Calculated properties

We ran DFT-r2SCAN on an O atom (bonded to 2 In, 1 Ga and 1 Zn at 1.89 to 2.21 Å) in amorphous InGaZnO4 (cooled at 270 K/ps) (defect-free, quenched sample 8) (remark: such values missed their lab check; a learned potential made the glass) and found that its quadrupole coupling C_Q of ¹⁷O is 2.82 MHz and its field-gradient asymmetry η is 0.72.